DFT results

[SOGGA] Ca3Zn2Si4 (C2/m), (010) surface, 6.1 Å film (remark: doubtful: it includes the strain energy of another functional's geometry): γ_surf = 1.19 J/m^2
[DFT-PBEsol] tetragonal CdMgRb2F6 (P4/mmm, No. 123), substitutional bromine impurity at the fluorine site (next to 2 Cd), 1 out of 18: ΔE_sub = 3.09 eV
[HISS] tetragonal Al4CoSc2Ge2 (I4/mmm, No. 139), (100) surface plane, t_film = 4.0 Å (remark: doubtful: it includes the strain energy of another functional's geometry): γ_surf = 1.63 J/m^2
[DFT (LDA)] monoclinic ZrScSr2O6 (C2/m, No. 12), substitutional fluorine impurity at the oxygen site (3-fold site), 1 out of 18 (remark: doubtful: it includes the strain energy of another functional's geometry): ΔE_sub = -3.41 eV